alpha-AlF₃ (01-12) slab with one surplus AlF₃ formula unit on the surface, reaction Al* + 3 F* + 3 HCOOH(g) → Al(HCOO)3(g) + 3 HF(g) at the added Al atom (originally bonded to 5 F), 1.92 nm² cell / HSE06-D3(BJ)//r2SCAN+rVV10 (remark: r2SCAN+rVV10 missed its lab check on which materials etch) / net reaction energy per atom removed: 3.04 eV
fluorinated α-Al2O3(0001), with 15.3 F per nm², reaction Al* + 3 F* + 2 Hacac(g) → Al vacancy + AlF(acac)2(g) + 2 HF(g) at a top Al atom (originally bonded to 3 O and 3 F), 1.37 nm² cell / ωB97M-V//r2SCAN+rVV10 (remark: r2SCAN+rVV10 missed its lab check on which materials etch) / net reaction energy per atom removed: 3.49 eV
bulk ZrF4 (space group C2/c), etch reaction ZrF4(s) + 2 pyridine(g) → ZrF4(py)2(g) (py = pyridine) / ωB97M-V//r2SCAN+rVV10 (remark: only r2SCAN+rVV10 has a lab check's verdict) / net reaction energy per atom removed: 0.46 eV